hydroxylated monoclinic HfO2(001), with 7.6 bridging OH per nm², reaction O-H* + O-Zr(C5H5)(NMe2)2* → (O)2Zr(C5H5)(NMe2)* + HNMe2 (later ligand exchange; following O-H* + ZrCp(NMe2)3 → O-Zr(C5H5)(NMe2)2* + HNMe2; the grafted Zr is bonded to two O and one OH of the surface), 1.06 nm² cell by HSE06-D3(BJ)//r2SCAN+rVV10 (remark: not checked against measurements) → energy of the separated products relative to the initial state 0.18 eV, E_rxn to the separated products, at the best site found 0.06 eV, E_adsorbed products − E_reactants, before desorption -1.19 eV, E_des of the gas-phase product 1.37 eV
otherwise Cl-covered Ge(001) with a (2×1) reconstruction, reaction F* + H* → HF(g) (recombinative desorption) at the two atoms of one dimer (Ge-F and Sn-H), 2.56 nm² cell by HSE06-D3(BJ)//r2SCAN+rVV10 (remark: not checked against measurements) → E_rxn to fully separated products 1.00 eV, energy change of reaction up to the adsorbed products 0.48 eV, desorption energy of the gas-phase product 0.52 eV